Task: estimate the r2SCAN+rVV10 with HSE06 band edges result for I4/mmm Rb2HgO2(001) on Fd-3m Ge(100), fit 2.
Answer: valence offset (film less substrate) -0.711 eV and conduction offset (film less substrate) 2.01 eV

Task: estimate the GGA-PBEsol result for Sc₂Hf₄Al₃ intermetallic (P6₃/mcm, No. 193).
Answer: density 8.31 g/cm³, energy above competing phases 81 meV/atom and states at Fermi level 1.37 per eV per atom

Task: estimate the r²SCAN result for the cadmium indium tin oxide CdIn₅Sn₂O₁₂ (R3, No. 146).
Answer: bulk modulus 165 GPa

Task: estimate the r²SCAN result for Sr-gehlenite (Sr₂Al₂SiO₇) (P-42₁m, No. 113).
Answer: shear modulus 57 GPa and Young's modulus 146 GPa